compound; system; theory; remark; core-level Hf 4f7/2 binding energy (from the vacuum level of the adsorbate-free surface, calibrated to one measured line) [eV]
bare monoclinic HfO2(001); "surface Hf atom (bonded to 4 O, and to O of the adsorbate; 0.8 Å below the adsorbate-free surface's top heavy atom) beside reacted MeOH (split into CH3O (on Hf) and H (on O)), coverage 0.95 per nm²"; r2SCAN ΔSCF on r2SCAN+rVV10 geometries; "its lab check passed, but had no case like this; the surface is metastable, as it has a lower form; its calibration, in a metal, may not carry over; other products may be lower; less sure for a transition metal in a compound"; 21.77